DFT results

rSCAN predicts that SnSi4C5 [P3m1, trigonal] has a directionally averaged hole effective mass (harmonic mean) of 0.593 mₑ.
r2SCAN gives PdAuSn8 [C222, orthorhombic] (remark: doubtful: it includes the strain energy of another functional's geometry) a formation energy from the elements of -0.06 eV per atom.
PBEsol predicts that CoAuNi2Si4 [Pm] (-3% biaxial strain in the (001) plane) has an average volume per atom of 12.5 Å³ per atom.
PBE+D3 predicts that CdZnS2 [P-4m2, tetragonal] has a theoretical VBM–CBM gap of 1.40 eV.
PBEsol predicts that La2Bi [I4/mmm, tetragonal] (+1.5% biaxial strain in the (001) plane) has a unit-cell edge length a of 4.694 Å, a unit-cell edge length c of 18.16 Å, a crystallographic density Dx of 8.085 g/cm³, a mean NN distance of 3.331 Å, a shortest bond length from Bi to its first coordination sphere of 3.337 Å and a longest Bi bond length in the first coordination shell of 3.438 Å.
optB88-vdW predicts that scheelite-type NaO4I [I41/a, tetragonal] (+3% biaxial strain in the (001) plane) has a conduction-band effective mass of 0.54 mₑ.
PBEsol predicts that HfZrN2 [P-6m2, hexagonal] (-2% uniaxial strain along [0001]) has an average volume per atom of 11.4 Å³ per atom.
LDA gives ThCr2Si2-type LaCo2P2 [I4/mmm, tetragonal] a magnetization M of 0.11 μ_B/atom. In experiments on LaCo2P2 (I4/mmm), the saturation moment per atom is 0.16 μB.
CHGNet 0.3.0 (machine-learned potential) gives Hg2STe [P4/mmm, tetragonal] (remark: doubtful: it relaxed to a cell whose proportions differ from the given one's by over 8%; without LO-TO splitting) an ω_max(Γ) of 197 1/cm.
PBE predicts that BeZnS2 [P3m1] (-1.5% biaxial strain in the (0001) plane) has a strain perpendicular to the (0001) plane of 0.682 %.
LDA predicts that K2Sn2AsSb [P3m1, trigonal] (+2% uniaxial strain along [1-100]) has a theoretical minimum direct band gap of 0.429 eV.
PBE gives SnSi5C6 [P3m1, trigonal] a conduction-band effective mass of 0.41 mₑ.
PBEsol predicts that WRh3 [P63/mmc] (+2% biaxial strain in the (0001) plane) has an average DOS within approximately ±0.2 eV of the Fermi level of 0.743 states/eV per atom.
PBE gives CoGa3 [P42/mnm, tetragonal] (-1% uniaxial strain along [100]) a theoretical VBM–CBM gap of 0.00 eV. Experimentally, unstrained CoGa3 (tetragonal, P42/mnm) has a band gap of 0 eV (a metal, no gap).
r²SCAN+D3(BJ) predicts that Pt3TeSe5 [P3m1] has an average DOS within approximately ±0.2 eV of the Fermi level of 0.281 states/eV per atom.
r2SCAN gives Nb2MoSi6 [C222, orthorhombic] (-0.75% biaxial strain in the (001) plane) an average DOS within approximately ±0.2 eV of the Fermi level of 0.314 states/eV per atom, an E_strained − E_unstrained of 2.199 meV/atom and a mean in-plane normal stress in the tension-positive convention of -3.082 GPa.